DFT results

Within GGA-PBEsol, O3SbSr in R3 is found to have a density of 5.576 g/cm³, a mean distance to the nearest neighbour of 2.130 Å, a lattice constant a of 5.822 Å, a lattice constant c of 15.67 Å and a mean distance from Sb to its 6 nearest neighbours of 2.169 Å. Ta9Mo in C2/m was studied in r²SCAN, where its density equals 16.13 g/cm³, its mean distance to the nearest neighbour equals 2.814 Å, its lattice constant a equals 13.55 Å, its lattice constant b equals 4.650 Å, its lattice constant c equals 5.688 Å and its β of the conventional cell equals 97.84 °. K3Pd4Rb5S4Se4 in P1 was studied in r²SCAN, where its density equals 4.316 g/cm³, its mean distance to the nearest neighbour equals 2.791 Å, its lattice constant a equals 8.298 Å, its lattice constant b equals 8.304 Å, its lattice constant c equals 8.337 Å and its mean distance from Rb to its 11 nearest neighbours equals 3.536 Å. MgS in I-43m was studied in HSE, where its density equals 1.645 g/cm³, its mean distance to the nearest neighbour equals 2.386 Å, its lattice constant a equals 7.693 Å and its mean distance from S to its 4 nearest neighbours equals 2.452 Å. Experiment gives MgS (Fm-3m) a density of 2.68 g/cm³ (pycnometry).